amorphous InGaZnO4 generated with a cooling rate of 3 K/ps, O atom (bonded to 1 Ga and 2 Zn; 2.74 Å from the defect) at interstitial H (charge -1; as a hydroxyl; nearest metals Ga at 2.4 Å, Zn at 2.5 Å, Ga at 2.5 Å, Zn at 2.7 Å and Zn at 2.8 Å) | HSE06 on r2SCAN geometries (remark: such values missed their lab check; a learned potential made the glass; it may ionize in a larger cell; metals trap two of the electrons, and in HSE06 such forms are almost never as stable as charge +1; includes a lasting rearrangement of the glass) | quadrupole coupling C_Q of ¹⁷O 5.21 MHz